Calculated properties

* Sc4Al2O (space group I4/mmm): r2SCAN+rVV10 shear modulus 38 GPa, Young's modulus 98 GPa
* LaCu4Al6 (space group P-6m2, No. 187), neutral missing Cu atom (V(Cu)), copper chemical potential at its upper limit: DFT (r2SCAN) formation enthalpy 1.19 eV
* Be7HgSi8As4P12 (space group P1): hybrid DFT (HSE06) calculated E_g^SOC 1.41 eV, D_calc 3.40 g/cc, formation energy ΔE_cp relative to the most competing phases 37 meV/atom
* strontium nickel molybdate (space group C2/m, No. 12), ion: O, by: vacancy, directions: 3: HSE06 (on a learned potential's structures, which DFT didn't relax again where its forces were small, with any size correction from that potential's own relaxations, and in HSE06's lattice) (remark: here with no correction for the supercell's size) activation energy for oxygen migration in all three dimensions by the vacancy mechanism, calculated with HSE06 1.41 eV
* Rb2Zn2Mo3O12 (space group P2_1/c, No. 14): r2SCAN+U magnetic moment per atom 0.00 μB/atom
* Fe3Co7 (space group P4/mmm, No. 123), (103) face: DFT (r2SCAN) surface energy 2.77 J m-2
* Ta2NbC2 (space group C2/c, No. 15), H interstitial (H(i)): DFT (r2SCAN) binding energy of a single interstitial H atom 0.43 eV, relaxation volume Ω_rel of an interstitial hydrogen atom 0.0 Å3, M_tot(host cell + one H atom) − M_tot(host cell) 0.00 μB
* LaZn5 (space group P6/mmm, No. 191): r2SCAN+rVV10 elongation of the Wulff shape 1.08, flatness of the crystal's equilibrium form 1, area fraction of the dominant facet family in the Wulff shape 29 %, area-weighted mean surface energy from the Wulff construction 1.36 J m-2, E_form (5 nm NP) -0.162 eV/atom, Wadell sphericity of the Wulff polyhedron 0.97